Calculated properties

CaTeO4 (P2/c, monoclinic) was studied in r2SCAN, where its E_f equals -1.93 eV/atom.